BiSbSeTe2 (#12), atomically thin sheet, number of layers: 1 by PBE+D3(BJ) → electron affinity χ 4.30 eV
HfTaNbC3 (#44), (010) slab, 9.0 Å thick by WC (remark: doubtful: it includes the strain energy of another functional's geometry) → γ_surf 1.82 J/m^2